Q: What does DFT-LDA give for CuAgMnSbS4 (I-4) (remark: doubtful: it includes the strain energy of another functional's geometry)?
A: The energy of mixing ΔE_mix (reference states: Cu2MnSbS4 and Ag2MnSbS4, both in space group I-42m) is -6.515 meV atom⁻¹.